We ran BEEF-vdW on tetragonal ordered Hf0.2Ti0.8N in I4/mmm and found that its density of electronic states g(E) within roughly 0.2 eV on either side of the Fermi level is 0.435 states/eV per atom.
We ran r²SCAN on TlCuGa2Te4 in I-42m and found that its density of electronic states g(E) within roughly 0.2 eV on either side of the Fermi level is 0.497 states/eV per atom.
When tetragonal Pt2Pd3Cu in P4/mmm (under uniaxial strain of +1.6% in the [100] direction) is calculated with PBEsol, the density of electronic states g(E) within roughly 0.2 eV on either side of the Fermi level is 1.506 states/eV per atom, the strain energy is 1.903 meV atom⁻¹ and the axial stress under uniaxial loading (tensile positive) is 2.597 GPa.
When orthorhombic LiMoPO in Pmma (-1.2% equibiaxial strain in (100)) is calculated with r²SCAN, the density of electronic states g(E) within roughly 0.2 eV on either side of the Fermi level is 0.580 states/eV per atom, the strain energy is 2.780 meV atom⁻¹ and the avg. in-plane stress (+ = tension) is -2.254 GPa.